Computed values

We ran GGA-PBEsol on a sheet of Bi3Sb3Se3TeS5 (remark: doubtful: the cell and its end members may not have kept one structure) and found that its energy of mixing from BiSbSeTe2 and BiSbSeS2 as such sheets is -1.634 meV/atom.